DFT results

r2SCAN+rVV10 gives the (201) surface plane of SrPtGe (P213) a surface energy of 1.14 J/m2.
DFT-r2SCAN predicts that the (103) surface plane of W5Ge3 (I4/mcm) (remark: perhaps lowered by a distortion) has a surface energy of 1.21 J/m2.
DFT-r2SCAN gives the (210) surface plane of barium indium tantalate (Fm-3m) a surface energy of 1.38 J/m2.
r2SCAN+rVV10 gives the (311) surface plane of arsenic pentasulfide (Fdd2) (remark: may be polar) a surface energy of 0.12 J/m2.
DFT-r2SCAN gives the (10-11) surface plane of Zr2NiAl3 (R-3m) a surface energy of 1.88 J/m2.
DFT-r2SCAN gives the (10-10) surface plane of ScTi (P-6m2) a surface energy of 1.50 J/m2.
r2SCAN+rVV10 gives the (310) surface of TiV2O4 (Fd-3m) a surface energy of 1.91 J/m2.
r2SCAN+rVV10 gives the (001) surface of K5Hg2Te5 (C2/m) a surface energy of 0.23 J/m2.
DFT-r2SCAN gives the (110) surface plane of Zr6Co23 (Fm-3m) a surface energy of 2.44 J/m2.
DFT-r2SCAN predicts that the (111) surface plane of Cu2CdIn2Se5 (C2221) has a surface energy of 0.46 J/m2.
DFT-r2SCAN predicts that the (11-23) surface plane of Hf6O (R-3) has a surface energy of 1.97 J/m2.
DFT-r2SCAN gives the (111) surface plane of Sc6In2O (Fm-3m) a surface energy of 1.10 J/m2.